DFT results

We ran r2SCAN meta-GGA on an O atom (bonded to 1 In and 3 Ga; 3.02 Å from the defect) at an O vacancy with one H 6.0 Å away (charge -1; as H on metal; the missing O was bonded to 1 In and 2 Ga; the metals nearest to the vacant site are In at 2.0 Å, Zn at 2.3 Å, Ga at 2.5 Å, Ga at 3.0 Å and In at 3.1 Å) in amorphous In-Ga-Zn-O (In:Ga:Zn = 2:3:1) (remark: such values missed their lab check; a learned potential made the glass; it may ionize in a larger cell; metals trap two of the electrons, and in HSE06 such forms are almost never as stable as charge +1) and found that its quadrupole coupling C_Q of ¹⁷O is -2.88 MHz and its field-gradient asymmetry η is 0.50. When an interstitial Cu defect in the near-interface region of model 2 of the SiO2/Si(001) stack (2.7 Å into the Si from interface 1, bonded to 1 O + 6 Si at charge +1, bonded to 1 O + 1 Si at charge -1) is calculated with HSE06 hybrid DFT (remark: one site in one model; a metastable level; includes a wider rearrangement of the stack; its depth differs with its charge; includes rebonding), the vertical level above valence band of Si (charge -1 to 0) is 0.02 eV, the relaxation energy after the vertical transition (charge -1 to 0) is 0.78 eV and the mass-weighted displacement ΔQ between the charge states (0/-1) is 23.4 amu^½ Å. When the reaction Ru(CH3CH(CH2)CH3)Cl3* → RuCl3* + CH3CH(CH2)CH3* on Al/Ru-terminated RuAl(110) is calculated with optB88-vdW//rev-vdW-DF2 (remark: this method puts whole depositions too far uphill), the reaction energy (each species adsorbed separately) is 0.51 eV. When the splitting of surface-bound SiH2Cl2 into adsorbed SiH2Cl and one chlorine adatom on the silicon-terminated (10-12) face of TaSi2 precovered with 17.7 tantalum atoms per square nanometer (1.53 nm² cell) is calculated with rev-vdW-DF2 (remark: this method missed its lab check on clean surfaces' barriers; the layer has a lower arrangement that the search missed; the surface itself rearranges; the clean surface's value is doubtful; further bonds break past the saddle), the energy of the transition state less that on the clean surface, both relative to the gas is -2.86 eV. When an unsupported 6-cation-layer (100) slab cleaved from ferroelectric o-ZrO2 (Pca21) (polar axis c, with 2 NH3 taken up on each face per 26 Å² cell) is calculated with LDA on r2SCAN+rVV10 geometries (remark: not checked against measurements; the bare film is only metastable), the energy change from the bare film (per NH3 taken up, negative if favorable) is -1.230 eV. We ran HSE06 hybrid DFT on B on C's site next to a vacancy of Si in 4H-SiC (P63mc) (on the hexagonal site of C and the quasi-cubic site of Si, net spin 1 μB at charge -2 and 0 μB at charge -3) (remark: the same atoms are lower as another defect; such barriers missed their lab check, and real ones can be far lower) and found that its classical capture barrier from the configuration-coordinate curves (electron capture at charge -2) is 0.02 eV and its Marcus capture barrier (electron capture at charge -2) is 0.02 eV. We ran HSE06 ΔSCF on r2SCAN+rVV10 geometries on an N atom (in C11H24N3Zr; bonded to 2 C and Zr; N-C 1.45 Å, N-Zr 2.06 Å) of reacted ZrCp(NMe2)3 (turned into C11H24N3Zr (with H from the slab, on O)) on (0001) surface of β-Si3N4 with OH and NH coverages of 6.0 and 6.0 nm⁻² (coverage 0.67 per nm²) (remark: its lab check passed, but had no case like this; the surface is metastable, as it has a lower form; other products may be lower) and found that its core-level N 1s binding energy (from the vacuum level of the adsorbate-free surface, calibrated to one measured line) is 402.82 eV and its core-level N 1s binding-energy shift (relative to the substrate's own line) is -0.08 eV. When the reaction H(surface) + HF(g) → F(surface) + H2(g) on diamond(100)-(2×1), with one H on each dimer atom, after replacing 4.0 H per nm² by F (1.01 nm² cell) is calculated with r2SCAN+rVV10 (remark: this method missed its lab check on metals), the mean reaction energy (from zero up to this coverage) is 0.66 eV and the mean reaction energy (from 1.0 per nm² up to this coverage) is 0.66 eV.